Calculated properties

monoclinic Na₃In₃Se₂S₄ [C2/m, no. 12]; HSE06 hybrid DFT (remark: doubtful: it includes the strain energy of another functional's geometry); energy of mixing from NaInSe2 and NaInS2 in the P-3m1 structure 6.117 meV/atom
monoclinic Na₃In₃Se₄S₂ [C2/m, no. 12]; SOGGA11; energy of mixing from NaInSe2 and NaInS2 in the P-3m1 structure 4.882 meV/atom